Computed values

When a nearest-neighbor H(i)–Ti(Hf) pair in m-HfO2 (net spin 0 μB at charge +1 and 1 μB at charge 0, in a metastable form at charge +1) is calculated with DD-r2SCAN, the mass-weighted displacement ΔQ between charge states +1 and 0 is 1.75 amu^½ Å and the largest atom displacement on changing charge state, +1/0 is 0.14 Å.

We ran HISS on Ni on Zn's site in zinc-blende ZnS (F-43m) (net spin 2 μB at charge 0 and 1 μB at charge -1) and found that its mass-weighted displacement ΔQ between charge states 0 and -1 is 1.75 amu^½ Å and its largest atom displacement on changing charge state, 0/-1 is 0.08 Å.

We ran HSE06 on Rh on Ga's site in beta-Ga2O3 (C2/m) (on the Ga site with 6 O neighbours at a mean 2.00 Å, net spin 1 μB at charge +1 and 0 μB at charge 0) and found that its mass-weighted displacement ΔQ between charge states +1 and 0 is 1.17 amu^½ Å and its largest atom displacement on changing charge state, +1/0 is 0.07 Å.

When a nearest-neighbor V(N)–V(Al) pair in wurtzite AlN (P63mc) (net spin 0 μB at charge +2 and 1 μB at charge +1) is calculated with DD-r2SCAN (remark: the spin is unsure; may be a broken-symmetry spin state), the mass-weighted displacement ΔQ between charge states +2 and +1 is 1.25 amu^½ Å and the largest atom displacement on changing charge state, +2/+1 is 0.11 Å.

We ran DD-r2SCAN on the point defect F(O) in C-type Y2O3 (net spin 1 μB at charge 0 and 0 μB at charge -1, in a metastable form at charge 0) (remark: it has rearranged away from the named sites) and found that its mass-weighted displacement ΔQ between charge states 0 and -1 is 1.96 amu^½ Å and its largest atom displacement on changing charge state, 0/-1 is 0.16 Å.

When a nearest-neighbor V(O)–Mg(Al) pair in corundum (Al2O3) (net spin 0 μB at charge +1 and 1 μB at charge 0) is calculated with HISS, the mass-weighted displacement ΔQ between charge states +1 and 0 is 1.83 amu^½ Å and the largest atom displacement on changing charge state, +1/0 is 0.20 Å.

We ran HSE06 on a nearest-neighbor Li(Ga)–Ge(Ga) pair in wurtzite GaN (P63mc) (net spin 1 μB at charge 0 and 0 μB at charge -1) and found that its mass-weighted displacement ΔQ between charge states 0 and -1 is 1.83 amu^½ Å and its largest atom displacement on changing charge state, 0/-1 is 0.23 Å.

When the point defect W(Si) in 3C-SiC (net spin 0 μB at charge +2 and 1 μB at charge +1) is calculated with HISS, the mass-weighted displacement ΔQ between charge states +2 and +1 is 0.61 amu^½ Å and the largest atom displacement on changing charge state, +2/+1 is 0.05 Å.

When the point defect Cu(La) in A-type La2O3 (net spin 0 μB at charge 0 and 1 μB at charge -1) is calculated with r2SCAN (remark: it has rearranged away from the named sites), the mass-weighted displacement ΔQ between charge states 0 and -1 is 2.36 amu^½ Å and the largest atom displacement on changing charge state, 0/-1 is 0.28 Å.

We ran HISS on C on O's site in HfZrO4 (Pc) (on the O site with 2 Hf + 2 Zr neighbours at a mean 2.19 Å, net spin 1 μB at charge +5 and 0 μB at charge +4) (remark: it has rearranged away from the named sites; one charge is never the lowest (negative U); an unsure charge correction; a lower structure may be missing) and found that its mass-weighted displacement ΔQ between charge states +5 and +4 is 2.33 amu^½ Å and its largest atom displacement on changing charge state, +5/+4 is 0.20 Å.

When a nearest-neighbor V(Ga)–Sn(Ga) pair in zincblende GaAs (F-43m) (net spin 2 μB at charge 0 and 1 μB at charge -1) is calculated with HSE06, the mass-weighted displacement ΔQ between charge states 0 and -1 is 3.26 amu^½ Å and the largest atom displacement on changing charge state, 0/-1 is 0.17 Å.

When the point defect Zr(C) in diamond (C) (net spin 1 μB at charge +1 and 0 μB at charge 0) is calculated with HISS, the mass-weighted displacement ΔQ between charge states +1 and 0 is 0.81 amu^½ Å and the largest atom displacement on changing charge state, +1/0 is 0.12 Å.